{"compound": "Li3Ti2Ni2O8", "space_group": "C2/m, No. 12", "system": "Co_Ni defect (site 1 of 2), 1/4 substitution", "method": "LDA", "total spin magnetic moment of the cell [μ_B]": 5, "largest local magnetic moment (spin contribution) [μ_B]": 1.439}
{"compound": "Mg2SSe", "space_group": "P-4m2, No. 115", "system": "As_Se defect, 1/8 substitution", "method": "PET-OMat-S (machine-learned potential)", "substitution energy E_sub [eV]": 2.70}
{"compound": "Hf4AlN3", "space_group": "P63/mmc", "system": "C substituting for N (site 1 of 2), 16.7% C", "method": "PBEsol", "a-axis lattice constant [Å]": 3.179, "unit-cell edge length c [Å]": 24.65, "average distance from the dopant site to its 6 nearest neighbors [Å]": 2.234, "volumetric strain based on volume per atom [%]": 1.127}
{"compound": "TaNb5N6", "space_group": "Pmm2, No. 25", "system": "V_N^0 defect (site 3 of 4), 24-atom supercell, referenced to the pure elements", "method": "PBE", "formation enthalpy [eV]": 4.46}
{"compound": "WSSe", "system": "V_Se^0 defect in a sheet, 36 atoms per supercell", "method": "HSE06@PBE", "remark": "doubtful", "CBM depth below vacuum [eV]": 4.21}
{"compound": "W2Cr2PN3", "space_group": "P3m1", "method": "PBE", "density [g/cm³]": 11.06, "mean distance to the closest neighbouring atom [Å]": 2.149, "a-axis lattice constant [Å]": 2.852, "unit-cell edge length c [Å]": 11.61, "mean nearest-neighbour (NN) distance of nitrogen for a coordination number of 6 [Å]": 2.132, "mean nearest-neighbour (NN) distance of phosphorus for a coordination number of 6 [Å]": 2.401}
{"compound": "MgCdGe2P4", "space_group": "I-4, No. 82", "method": "PBEsol+D3", "aggregate compressional wave velocity VP [km/s]": 5.555, "transverse acoustic velocity vT in polycrystalline form [km/s]": 2.924, "ΘD (elastic) [K]": 347.7}
{"compound": "ZrTiSi4", "space_group": "Amm2", "system": "(010) surface, 3.6 Å film", "method": "PET-OMat-S (machine-learned potential)", "γ_surf [J m-2]": 1.88}